DFT results

Q: What does DFT (r2SCAN) give for the (10-10) surface plane of hafnium palladium arsenide HfPdAs [P-62m] (23.0 Å thick layer)?
A: The surface energy γ is 1.56 J/m^2.

Task: estimate the DFT (r2SCAN) result for intermetallic Ta3MoZn8 [P3m1].
Answer: average DOS within approximately ±0.4 eV of the Fermi level 0.342 states/eV per atom

Q: What does GFN1-xTB (tight binding) give for substitutional bismuth on the niobium site (site 1 of 2) in niobium tungsten molybdenum sulfide Nb2WMoS8 [Pm] (1/4 substitution) (remark: doubtful: it relaxed to a cell whose proportions differ from the given one's by over 8%)?
A: The average DOS within approximately ±0.4 eV of the Fermi level is 0.617 states/eV per atom.

Task: estimate the DFT (PBEsol) result for a neutral magnesium vacancy defect in MgB2S4 [I4/m] (56-atom supercell, referenced to the pure elements).
Answer: formation enthalpy 4.16 eV

Q: What does hybrid DFT (HSE06) give for intermetallic BaEuCu2Ga4 [Amm2]?
A: The total magnetic moment per atom is 0.88 μB/atom.

Task: estimate the r2SCAN+D3(BJ)-ATM result for a neutral phosphorus-on-aluminum antisite (site 2 of 2) in indium gallium aluminum phosphide InGa2Al3P6 [P-4m2] (24-atom supercell, referenced to the pure elements).
Answer: formation enthalpy 3.44 eV

Q: What does rVV10 give for a sheet of BiSF [Pnma] (2 layers)?
A: The mean NN distance is 2.510 angstrom, the thickness t measured between outermost atomic centres is 7.532 angstrom and the average spacing between neighboring layers is 4.413 angstrom.

Task: estimate the DFT (r2SCAN) result for the (11-20) surface plane of strontium calcium zinc silicide SrCaZn2Si2 [P-3m1] (4.2 Å thick layer).
Answer: CBM depth below vacuum 2.77 eV

Task: estimate the hybrid DFT (HSE06) result for the (110) surface of SiSn [I213] (10.1 Å film, hydrogen-capped) (remark: doubtful: it includes the strain energy of another functional's geometry).
Answer: γ (relative to bulk and molecular H2) 0.242 J/m^2

Task: estimate the DFT (PBEsol) result for SmCoGe [Pnma].
Answer: formation enthalpy -0.55 eV/atom

Q: What does DFT (PBEsol) give for a substitutional copper dopant in Ru [Fm-3m] (1/27 substitution)?
A: The energy of substitution is 0.47 eV.

Task: estimate the optPBE-vdW result for substitutional lithium on the copper site in intermetallic TiNb3Co7Cu [R3m] (1/4 substitution) (remark: doubtful: it includes the strain energy of another functional's geometry).
Answer: energy of substitution 0.42 eV

Task: estimate the hybrid DFT (HSE06) result for a neutral gadolinium vacancy defect in gadolinium tin oxide GdSnO [P4/nmm] (24-atom supercell, referenced to the pure elements) (remark: doubtful: it includes the strain energy of another functional's geometry).
Answer: formation enthalpy 6.67 eV

Q: What does hybrid DFT (HSE06) give for a neutral potassium-on-lanthanum antisite in KLaSiS4 [P21] (supercell of 28 atoms) (remark: doubtful: the moment doesn't fit the electron count, so bands are partly filled on this k-mesh)?
A: The computed widest band gap in the vicinity of the Fermi level is 3.516 eV, the computed highest occupied to lowest unoccupied eigenvalue gap is 0.000 eV, the cell spin magnetic moment is 1 μ_B and the max. atomic spin moment ms is 0.270 μ_B.

Q: What does AM05 give for a neutral cobalt vacancy defect (next to 4 Al and 4 Ga) in ordered CoGa0.25Al0.75 [Pmmm] (supercell of 32 atoms)?
A: The average DOS within approximately ±0.4 eV of the Fermi level is 0.463 states/eV per atom.

Task: estimate the PBEsol+DMFT result for intermetallic Mg2Pd9In [P4/mmm].
Answer: largest lasting magnetic moment of any d shell in the paramagnetic regime 0.047 μ_B and largest unscreened (instantaneous) d-shell local moment 0.669 μ_B

Q: What does r2SCANh give for Sc6Bi2Se11S [Pm]?
A: The computed band gap is 2.09 eV.

Q: What does DFT (PBEsol) give for substitutional thallium on the aluminum site (site 5 of 5) in intermetallic La2AuAl7 [C222] (1/21 substitution)?
A: The average DOS within approximately ±0.4 eV of the Fermi level is 0.378 states/eV per atom.

Q: What does DFT (r2SCAN) give for the (110) intermetallic TiPdNiGa surface [F-43m] (4.2 Å thick layer)?
A: The computed band gap is 0.00 eV.

Q: What does rVV10 give for a two-dimensional crystal of ordered Sb2S0.5Te2.5 [Cm] (layer number N = 1)?
A: The formation enthalpy is -0.06 eV/atom.

Q: What does hybrid DFT (HSE06) give for substitutional strontium on the calcium site in okayamalite (Ca2B2SiO7) (1/8 substitution)?
A: The computed widest band gap in the vicinity of the Fermi level is 7.510 eV and the computed highest occupied to lowest unoccupied eigenvalue gap is 7.510 eV.

Q: What does DFT (r2SCAN) give for the (010) surface plane of palladium selenide Pd2Se3 [Pbcn] (13.0 Å thick layer)?
A: The mean NN distance is 2.486 angstrom, the film thickness t from the outermost nuclear positions is 12.43 angstrom and the shortest interatomic distance is 2.418 angstrom.

Q: What does DFT (r2SCAN) give for a neutral indium-on-phosphorus antisite (next to 3 Al and 1 In) in InAl3P2Sb2 [P3m1] (supercell of 32 atoms)?
A: The computed widest band gap in the vicinity of the Fermi level is 0.258 eV and the computed highest occupied to lowest unoccupied eigenvalue gap is 0.000 eV.

Task: estimate the hybrid DFT (HSE06) result for substitutional aluminum on the gallium site (8-fold site) in intermetallic Ti4VGa3 [I4/mmm] (1/12 substitution) (remark: doubtful: it includes the strain energy of another functional's geometry).
Answer: energy of substitution 0.13 eV

Q: What does DFT-LDA give for a neutral chlorine vacancy defect (site 3 of 3) in a sheet of Nb3TeCl7 (supercell of 33 atoms) (remark: doubtful)?
A: The ionization potential (IP) is 5.14 eV.

Q: What does hybrid DFT (HSE06) give for intermetallic BaSrCa2Pt [P4/mmm]?
A: The average DOS within approximately ±0.4 eV of the Fermi level is 0.660 states/eV per atom.

Q: What does SevenNet-0 (machine-learned potential) give for intermetallic La2Ni2Ag [P4/mbm]?
A: The formation enthalpy is -0.37 eV/atom.

Q: What does DFT (r2SCAN) give for the (101) surface of CeNiSb2 [P4/nmm] (11.8 Å film)?
A: The average DOS within approximately ±0.2 eV of the Fermi level is 1.434 states/eV per atom.

Task: estimate the r2SCAN+D3(BJ)-ATM result for Ti2AlC [R3m].
Answer: volume per atom 13.7 Å³/atom

Q: What does DFT (r2SCAN) give for substitutional hafnium on the titanium site in intermetallic Ti2WAl [Fm-3m] (1/16 substitution)?
A: The average DOS within approximately ±0.4 eV of the Fermi level is 0.614 states/eV per atom.

Q: What does DFT-LDA give for intermetallic MnFe2Ni2 [R-3m]?
A: The total magnetic moment per atom is 1.78 μB/atom.

Q: What does r2SCAN+rVV10 give for Mn2GeBr6 [C2/m]?
A: The unit-cell parameter a is 16.83 angstrom, the b-axis length is 3.882 angstrom, the unit cell dimension c is 7.761 angstrom, the density is 4.436 g/cc, the mean NN distance is 2.697 angstrom and the angle between the a and c axes of the conventional cell is 102.2 degrees.